We ran r2SCAN+U on Ba2CeNiO5 (space group Cmc21) and found that its hole effective mass along a is 1.8 m_e and its c-axis hole effective mass is 9.8 m_e.
When MnAs2S4 (space group C2/m) is calculated with r2SCAN+rVV10, the largest sphere-integrated spin magnetisation is 4.28 μ_B.
When Sc5MnCu4 (space group P4/mmm) is calculated with r2SCAN, the per-atom electron population of the occupied Sc(3d) states is 2.0, the occupied Sc 3d band center relative to the Fermi level is -1.81 eV, the per-atom electron population of the occupied Mn(3d) states is 5.5, the occupied Mn 3d band center relative to the Fermi level is -3.13 eV, the per-atom electron population of the occupied Cu(3d) states is 9.7 and the occupied Cu 3d band center relative to the Fermi level is -3.36 eV.
We ran r2SCAN+rVV10 on tetragonal La9Sb5O5 (space group No. 85) and found that its mean net atomic charge of La from Bader analysis is 1.75 e, its mean net atomic charge of Sb from Bader analysis is -1.75 e and its mean net atomic charge of O from Bader analysis is -1.39 e.